DFT results

According to SOGGA, CoPtSi4 (cobalt platinum silicide) [P4/mmm, No. 123] (remark: doubtful) has a density of electronic states g(E) within roughly 0.4 eV on either side of the Fermi level of 0.250 states/eV per atom.

At the rSCAN level, NbF4 [I4/mmm] shows a density of electronic states g(E) within roughly 0.4 eV on either side of the Fermi level of 0.482 states/eV per atom.

At the PBEsol+SOC level, Pt4Ag [C2/m] shows a density of electronic states g(E) within roughly 0.4 eV on either side of the Fermi level of 1.112 states/eV per atom.

At the HSE12s level, Y2ScRh3Ni3In3 [Imm2, No. 44] shows a density of electronic states g(E) within roughly 0.4 eV on either side of the Fermi level of 0.435 states/eV per atom.

According to DFT-LDA, Ti3WZn2 [P4/mmm] has a density of electronic states g(E) within roughly 0.4 eV on either side of the Fermi level of 0.908 states/eV per atom.

At the DFT (PBEsol) level, AlAg [Pmmn] shows a density of electronic states g(E) within roughly 0.4 eV on either side of the Fermi level of 0.251 states/eV per atom, a direction-averaged Drude plasma frequency of 6.494 eV and a direction-averaged resistivity scaling figure of merit (ρ0λ) of 13.19 10⁻¹⁶ Ω m².

At the r2SCAN+D3(BJ)-ATM+SOC level, the Ta-Nb-Pd compound TaNbPd2 [P4/mmm, No. 123] shows a density of electronic states g(E) within roughly 0.4 eV on either side of the Fermi level of 0.695 states/eV per atom and a mixing energy relative to NbPd and TaPd in the P4/mmm structure of -2.598 meV/atom.

According to r2SCAN meta-GGA, TiTaCN [P31m, No. 157] has a density of electronic states g(E) within roughly 0.4 eV on either side of the Fermi level of 0.380 states/eV per atom.

At the optB88-vdW level, Pt5Se6Te4 [P3m1] (at 1.5 GPa) shows a density of electronic states g(E) within roughly 0.4 eV on either side of the Fermi level of 0.328 states/eV per atom.

At the r2SCAN meta-GGA level, ZrNiSi2 (zirconium nickel silicide) [Pmma, No. 51] (constrained to the ZrTiSi2 lattice) shows a density of electronic states g(E) within roughly 0.4 eV on either side of the Fermi level of 0.388 states/eV per atom.

At the r2SCAN meta-GGA level, L10-ordered IrMn ([110], [001] shear strain component = +1.8%) shows a density of electronic states g(E) within roughly 0.4 eV on either side of the Fermi level of 1.110 states/eV per atom, an ω_max(Γ) of the simulation cell of 253.2 cm⁻¹, a maximum local spin moment of 3.434 μB, an elastic strain energy of 2.155 meV/atom and a shear stress τ of 2.784 GPa.

At the rVV10 level, TiNbSe [P4/nmm] shows a density of electronic states g(E) within roughly 0.4 eV on either side of the Fermi level of 0.699 states/eV per atom.

According to GAM, CaAg2In [I4/mmm] has a density of electronic states g(E) within roughly 0.4 eV on either side of the Fermi level of 0.438 states/eV per atom.

According to DFT-LDA, the La-Zn-Ga compound LaZnGa [Imm2, No. 44] has a density of electronic states g(E) within roughly 0.4 eV on either side of the Fermi level of 0.571 states/eV per atom.

According to PBEsol+SOC, Mn3AgN (manganese silver nitride) [P-4m2, No. 115] has a density of electronic states g(E) within roughly 0.4 eV on either side of the Fermi level of 0.835 states/eV per atom, a maximum local spin moment of 2.875 μB and a maximum absolute local orbital moment of 0.014 μB. In experiments on Mn3AgN (Pm-3m), the ordered moment is 3.1 μB (for Mn).

According to r2SCAN+D3(BJ), RuGe2 [I4/mcm] has a density of electronic states g(E) within roughly 0.4 eV on either side of the Fermi level of 0.483 states/eV per atom.